PET-MAD-S 1.6 (machine-learned potential) run on monoclinic TiY5N6 (space group C2/m) finished: minimum optical phonon frequency ω_min at the Γ point (imaginary modes negative) = -95.81 cm-1
MACE-MPA-0 (machine-learned potential) run on tetragonal Rh4CrTi5 (space group P4/mmm) finished: minimum optical phonon frequency ω_min at the Γ point (imaginary modes negative) = 48.06 cm-1